Calculations on a 2D sheet of Cl2IP3Zn6 with PET-OMat-S+D3(BJ) (machine-learned potential) (remark: doubtful: the cell and its end members may not have kept one structure) yield an energy of mixing from Zn2PI and Zn2PCl as such sheets of -7.478 meV/atom.
Calculations on the (11-20) face of AlInPSb [No. 160] (6.4 Å slab) with PBEsol yield an electron affinity of 4.81 eV.
With PBE, we obtain for Mg3N8Si4Zn [No. 1] a theoretical band gap of 3.61 eV.
With HSE06@PBE, we obtain for a selenium dopant on a tellurium site (Se_{Te}) in zinc telluride [No. 216] (substituted fraction x = 1/16) a theoretical widest gap near the Fermi level of 2.117 eV and a theoretical gap between filled and empty levels of 2.117 eV. In the lab, undoped ZnTe (F-43m) shows a band gap of 2.28 eV (298 K).